Simulation summary

| Formula | Space group | Case | Functional | Remark | Result |
|---|---|---|---|---|---|
| Ga5AlSb6 | P3m1 | neutral Sb vacancy (site 1 of 6), 36-atom cell, from the pure elements | PBE | doubtful | defect formation energy 2.6 eV |
| antimony trisulfide | No. 166 | 2D form, 2 layers | PBE+D3(BJ) | - | mean nearest-neighbour (NN) spacing 2.702 Å; separation of the outermost nuclei along the surface normal 15.59 Å; average layer-to-layer distance 9.098 Å |
| CdGeI4 | Pm | sheet, 2 layers | HSE06@PBE | doubtful: the step to a band edge, which was taken from another method's bands, may not hold here | EA 3.7 eV |
| AsPTe3 | No. 12 | - | PBE+D3(BJ) | - | calculated VBM–CBM gap 0.2 eV |